Simulation summary

When a carbon atom occupying an aluminum lattice site paired with a magnesium atom occupying an aluminum lattice site in α-aluminum(III) oxide (R-3c) (charge state +3, C1 symmetry) is calculated with HSE06 at r2SCAN's lattice (remark: the ground state's spin is unsure), the ⟨d(C–O)⟩ over 3 O neighbors of the defect C is 1.289 Å. We ran HSE06 at r2SCAN's lattice on a carbon atom occupying an oxygen lattice site paired with a calcium atom occupying a zirconium lattice site in monoclinic zirconium(IV) oxide (q = +4, 3-coordinate O site, point group C1) and found that its ⟨d(C–O)⟩ over 3 O neighbors of the defect C is 1.274 Å. We ran RPBE at r2SCAN's lattice on a carbon atom occupying an oxygen lattice site in magnesium monoxide (C3v-symmetric defect, net charge +4) and found that its ⟨d(C–O)⟩ over 3 O neighbors of the defect C is 1.477 Å.